DFT results

(010)-oriented orthorhombic magnesium tin nitride surface, slab: large | r2SCAN | adsorption energy of H by the try's functional -1.60 eV
(0001)-oriented 1T-platinum ditelluride surface | r2SCAN+rVV10 | adsorption energy of H by the try's functional 0.54 eV